Within r2SCAN+rVV10, the reaction 1/2 F2(g) → F(surface) on F adsorbed on clean Mo(100), coverage 1.3 nm⁻² (in-plane supercell area: 0.79 nm2) (remark: this method missed its lab check; a rebuilt layer, which a real surface needn't reach; r2SCAN+rVV10's magnetism here may be an artefact) is found to have a coverage-averaged reaction energy, 0 → this coverage of -4.61 eV.

Within RPBE//r2SCAN+rVV10, the reaction HBr(g) → HBr(surface, split or whole) on initially clean m-HfO₂(001) with 11.4 HBr/nm² adsorbed (rearranged structure) (in-plane supercell area: 1.05 nm2) (remark: not checked against measurements; a rebuilt layer, which a real surface needn't reach) is found to have a coverage-averaged reaction energy, 0 → this coverage of -0.59 eV and an average reaction energy from 8.5 per nm² to this coverage of -0.59 eV.

The reaction 1/2 H2(g) → H(surface) on initially bare Al(110), after adsorbing 6.7 H per nm² (0.90 nm² cell) was studied in RPBE//r2SCAN+rVV10 (remark: r2SCAN+rVV10 missed its lab check; a rebuilt layer, which a real surface needn't reach), where its coverage-averaged reaction energy, 0 → this coverage equals 0.09 eV and its average reaction energy from 4.4 per nm² to this coverage equals 0.05 eV.

The reaction 1/2 N2(g) → N(surface) on N adsorbed on clean Cu(111), coverage 9.1 nm⁻² (in-plane supercell area: 0.66 nm2) was studied in r2SCAN+rVV10 (remark: this method missed its lab check; a rebuilt layer, which a real surface needn't reach), where its coverage-averaged reaction energy, 0 → this coverage equals 0.82 eV and its average reaction energy from 6.1 per nm² to this coverage equals 0.43 eV.

The reaction F(g) → F(surface) on initially bare Si(100), with buckled dimers (p(2×2)), after adsorbing 6.8 F per nm² (1.18 nm² cell) was studied in rev-vdW-DF2//r2SCAN+rVV10 (remark: r2SCAN+rVV10 missed its lab check on metals), where its coverage-averaged reaction energy, 0 → this coverage equals -5.77 eV.

The reaction HF(g) → HF(surface, split or whole) on AlN(10-10), with one OH on each top Al and one H on each top N, after adsorbing 6.5 HF per nm² (in-plane supercell area: 0.93 nm2) was studied in r2SCAN+rVV10 (remark: not checked against measurements; a rebuilt layer, which a real surface needn't reach; the starting surface has a lower form), where its coverage-averaged reaction energy, 0 → this coverage equals -2.16 eV and its average reaction energy from 4.3 per nm² to this coverage equals -1.76 eV.

The reaction HCl(g) → HCl(surface, split or whole) on hydroxylated α-cristobalite SiO₂(101) (4.9 single silanols/nm²) after adsorption of 3.7 HCl/nm² (in-plane supercell area: 1.63 nm2) was studied in rev-vdW-DF2//r2SCAN+rVV10 (remark: not checked against measurements), where its coverage-averaged reaction energy, 0 → this coverage equals -0.49 eV and its average reaction energy from 2.5 per nm² to this coverage equals -0.48 eV.

The reaction 1/2 O2(g) → O(surface) on 2D MoS₂ (one monolayer thick) after uptake of 5.7 O atoms per nm² (in-plane supercell area: 1.40 nm2) was studied in HSE06//r2SCAN+rVV10 (remark: not checked against measurements; a rebuilt layer, which a real surface needn't reach), where its coverage-averaged reaction energy, 0 → this coverage equals -0.76 eV and its average reaction energy from 2.9 per nm² to this coverage equals -1.22 eV.

Within HSE06//r2SCAN+rVV10, the reaction O(surface) + 2 HBr(g) → 2 Br(surface) + H2O(g) on initially bare anatase TiO2(101), after replacing 3.4 O per nm² by 2 Br each (1.16 nm² cell) (remark: not checked against measurements) is found to have a coverage-averaged reaction energy, 0 → this coverage of -0.50 eV and an average reaction energy from 2.6 per nm² to this coverage of 0.10 eV.

The reaction HF(g) → HF(surface, split or whole) on rearranged form of amorphous Al2O3 with OH, after adsorbing 5.4 HF per nm² (1.11 nm² cell) was studied in r2SCAN+rVV10 (remark: not checked against measurements; a rebuilt layer, which a real surface needn't reach; one patch of a glass that a learned potential made), where its coverage-averaged reaction energy, 0 → this coverage equals -1.46 eV and its average reaction energy from 3.6 per nm² to this coverage equals -1.32 eV.

The reaction HCl(g) → HCl(surface, split or whole) on reconstructed clean β-Ga₂O₃(010) surface after adsorption of 2.9 HCl molecules per nm² (in-plane supercell area: 1.37 nm2) was studied in rev-vdW-DF2//r2SCAN+rVV10 (remark: not checked against measurements), where its coverage-averaged reaction energy, 0 → this coverage equals -2.14 eV and its average reaction energy from 0.7 per nm² to this coverage equals -2.17 eV.

The reaction Br(g) → Br(surface) on initially bare Ag(100), after adsorbing 12.0 Br per nm² (1.33 nm² cell) was studied in r2SCAN+rVV10 (remark: this method missed its lab check; a rebuilt layer, which a real surface needn't reach), where its coverage-averaged reaction energy, 0 → this coverage equals -2.67 eV.